Simulation summary

| Crystal | Space group | System | Theory | Remark | Result |
|---|---|---|---|---|---|
| OsCl4 | Cmmm | - | rev-vdW-DF2 | doubtful: the gap is so narrow that the bands may be inverted | hole mass (harmonic mean over directions) 2.011 m_e |
| C4H5NO4Se | P-1 | - | rVV10 | doubtful | hole mass (harmonic mean over directions) 4.407 m_e |
| triclinic C30H20 | P-1 | at a pressure of 2 GPa | r²SCAN+D3(BJ) | doubtful: the cell isn't fully relaxed | hole mass (harmonic mean over directions) 5.419 m_e |
| monoclinic ordered GeS0.8Se1.2 | C2/m | - | r²SCAN+D3(BJ) | doubtful: the gap is so narrow that the bands may be inverted | hole mass (harmonic mean over directions) 0.372 m_e |
| triclinic C4H16B5NO11 | P1 | under biaxial strain of +1.5% in the (001) plane | HSE12 | doubtful | hole mass (harmonic mean over directions) 7.601 m_e |
| monoclinic In2MgSSeTe2 | Pc | - | PBEsol | - | hole mass (harmonic mean over directions) 0.245 m_e; energy relative to the P1 order with 67% unlike pairs 10.54 meV/atom |
| tetragonal Cu2MgS4Ti | I-4 | - | PBEsol | doubtful | hole mass (harmonic mean over directions) 1.151 m_e |
| orthorhombic Ag2CuF4 | Cmce | under biaxial strain of -0.5% in the (001) plane | PBEsol | - | hole mass (harmonic mean over directions) 1.588 m_e; largest spin moment on one atom 0.637 μB; energy relative to the unstrained cell 0.174 meV/atom; mean in-plane stress, positive in tension -0.322 GPa |
| C20H28O4 | P-1 | - | HSE06+D3 | doubtful | hole mass (harmonic mean over directions) 5.243 m_e |
| anti-Ruddlesden–Popper As2Ca4O | - | - | vdW-DF-cx | - | hole mass (harmonic mean over directions) 0.333 m_e |
| cubic perovskite rubidium calcium hydride | - | +2.4% (001) biaxial strain, out-of-plane dimension fixed | PBEsol+D3(BJ) | doubtful | hole mass (harmonic mean over directions) 1.277 m_e |
| monoclinic As2O9S2 | P2_1/c | at a pressure of 2 GPa | LMBJ | - | hole mass (harmonic mean over directions) 2.406 m_e |
| monoclinic gadolinium niobate | - | -2% [010] uniaxial strain | r2SCAN | - | hole mass (harmonic mean over directions) 1.677 m_e; largest spin moment on one atom 6.934 μB; energy relative to the unstrained cell 3.023 meV/atom; uniaxial stress, positive in tension -3.867 GPa |
| rhombohedral B2GeMgO6 | R-3 | applied [1-100]–[0001] shear of +4.5% | TPSS | - | hole mass (harmonic mean over directions) 1.506 m_e; energy relative to the unstrained cell 3.994 meV/atom; shear stress 3.180 GPa |
| rhombohedral Bi2Ge3Te6 | R-3m | - | r²SCAN+rVV10 | - | hole mass (harmonic mean over directions) 0.111 m_e |
| orthorhombic CH2ClI | Pna2_1 | under biaxial strain of -1% in the (001) plane | LDA | - | hole mass (harmonic mean over directions) 2.558 m_e |
| Rb3KCu2Sb2 | Pm | -1.2% uniaxial strain along [100] | r2SCAN | doubtful | hole mass (harmonic mean over directions) 1.999 m_e |
| Ruddlesden–Popper K2O7SrTa2 | - | - | r2SCAN | - | hole mass (harmonic mean over directions) 1.940 m_e |
| rhombohedral AsB2P | R3m | under biaxial strain of -1.2% in the (10-10) plane | GLLB-SC | - | hole mass (harmonic mean over directions) 0.263 m_e |
| orthorhombic Cd3PbSeTe3 | Pmm2 | - | HLE17 | doubtful | hole mass (harmonic mean over directions) 1.980 m_e |
| C5H5FIN | P21/m | at 3 GPa | HSE06+D3 | doubtful | hole mass (harmonic mean over directions) 1.441 m_e |
| C4H6O2S2 | P-1 | - | r²SCAN+D3(BJ) | doubtful | hole mass (harmonic mean over directions) 5.775 m_e |
| cubic CaH6OsSr | F-43m | - | PBEsol | doubtful | hole mass (harmonic mean over directions) 6.558 m_e |
| rhombohedral BiS3Sc | R3c | under biaxial strain of +1% in the (0001) plane | SCAN+rVV10 | - | hole mass (harmonic mean over directions) 1.006 m_e |